Compound; System; Method; Closest Nb···Nb contact within the cluster [Å]; Shortest interatomic distance to O in the surface [Å]; net Bader charge of the cluster [e]; μ_spin(cluster), Hirshfeld [μB]; Adhesion energy relative to the free cluster frozen in its supported geometry (positive = bound) [eV]
cluster of 5 Nb atoms on the bare monoclinic HfO2(-111) surface; energetically preferred 3D or upright adsorption geometry; r2SCAN+rVV10; 2.42; 2.17; 0.98; 0.9; 7.88